Simulation summary

Calculations on *SiI$_4$ → *SiI$_3$ + *I on the Co/Si-terminated CoSi(100) facet with harmonic transition-state theory on r²SCAN+rVV10//rev-vdW-DF2 (remark: the same calculation in rev-vdW-DF2 missed its lab check on barriers; the slab's lower magnetic state isn't used; further bonds break past the saddle) yield a log10 of the backward rate constant in site⁻¹ s⁻¹ at 300 °C and unit coverages of 10.3 and a log10 γ at 300 °C, γ = reaction probability per gas-surface collision of 0.0.
With HSE06-D3//r²SCAN+rVV10, we obtain for SiF$_2$ adsorbed on Si(100)-(2×1) with one OH and one H per dimer, all OH on the same side of the row (coverage 0.85 per nm², reacted: SiOHF2 (with OH from the surface, on Si)) (remark: not checked against measurements; other products may be lower) an energy of reactive adsorption from the gas phase, negative for exothermic adsorption of -2.66 eV.
Calculations on the reaction SiH2Cl2(g) → SiHCl2* + H* (dissociative adsorption) at the two atoms of one dimer (bare Si and bare Si) on clean Si(001)-(2×1) with one Ga atom in the nearest equivalent top-layer site not bonded to the reaction site (2.36 nm² surface cell) with HSE06-D3(BJ)//r²SCAN+rVV10 (remark: not checked against measurements) yield a reactant adsorption energy (negative if bound) of -0.77 eV and a product energy referenced to the separated reactants of -2.54 eV.
With ωB97M-V/C-PCM//B3LYP-D4, we obtain for the aqueous cleavage of the As-O bond of As(OH)2-OAs(OH)2 (a cluster model of the native oxide of a III-V compound of As) by HCl (adduct-free direct pathway, 1 M etchant as a preformed complex, 3 added explicit waters) (remark: this method missed its lab check) an activation free energy at 25 °C (largest rise from the reactants or any earlier minimum) of 49.1 kJ/mol and a lg(k/s⁻¹) per bond from Eyring theory at 25 °C and c(preassociated etchant) = 1 mol/L of 4.2.
Calculations on an O atom (bonded to 2 Ga and 1 Zn at 1.82 to 1.99 Å) in amorphous In-Ga-Zn-O (In:Ga:Zn = 1:1:2) (quenched structure 2, no defects) with HSE06 on r²SCAN geometries (remark: such values missed their lab check; a learned potential made the glass) yield a ¹⁷O quadrupolar coupling constant C_Q of 5.77 MHz.
Calculations on the reaction Si-N + H2 → Si-H + H-N of one molecule with one Si-N bond in hydrogenated amorphous silicon nitride (a-SiN:H, 20 at.% H, Si$_{44}$N$_{62}$H$_{26}$ supercell) (attack at Si 4-fold coordinated by N, leaving N 3-fold coordinated by Si at 124° and 124° to the reacting bond, one 1.78 Å bond chosen for low product energy) with rev-vdW-DF2 on r²SCAN+rVV10 geometries (remark: barely checked against measurements; the glass is a bond-switching model; other bonds change too; probably about 0.2 eV too low, to judge by coupled cluster on molecules) yield a barrier height ΔE‡ relative to the infinitely separated molecule and glass of 1.35 eV and an activation energy relative to the molecule's lowest-energy state next to the bond of 1.26 eV.
Calculations on a dangling bond of N3≡Ga• type near the SiO$_2$ interface with both polar faces of GaN (0.7 Å into the GaN from interface 1, the Ga face, (0001), of GaN against SiO2, total charge 0, reaction: among the atoms of Ga• + HF, a step that breaks Ga-O, Ga-F, Ga-O and O-H and forms Ga-F and H-H) with RPBE (remark: one path at one site in one model; may include a change elsewhere in the stack; not checked against measurements) yield a final-state energy relative to the isolated neutral dangling bond and gas-phase HF of -0.26 eV and a ΔE$_{rxn}$ (separated reactants → separated products) of 1.09 eV.
Calculations on the isolated neutral B–Cl diatomic system (lowest-lying electronic state obtained) with scalar-relativistic r²SCAN yield a highest occupied molecular orbital (HOMO) energy at r = 0.7 Å of -3.14 eV, a highest occupied molecular orbital (HOMO) energy at r = 0.8 Å of -3.77 eV, a highest occupied molecular orbital (HOMO) energy at r = 0.9 Å of -4.25 eV, a highest occupied molecular orbital (HOMO) energy at r = 1 Å of -4.52 eV, a highest occupied molecular orbital (HOMO) energy at r = 1.1 Å of -4.71 eV and a highest occupied molecular orbital (HOMO) energy at r = 1.2 Å of -4.90 eV.